First-principles data

According to r2SCAN+rVV10, Ba4PdAs2 (No. 9) has a ΔE_f of -1.12 eV atom⁻¹.
According to r2SCAN, MgZn3O4 (Pm-3m) has a ΔE_f of -1.90 eV atom⁻¹.
According to optB86b-vdW, Pt2ZnGa (No. 123) has a ΔE_f of -0.55 eV atom⁻¹.
According to HSE06+D3, MgCdI4 (R-3m) has a ΔE_f of -0.94 eV atom⁻¹.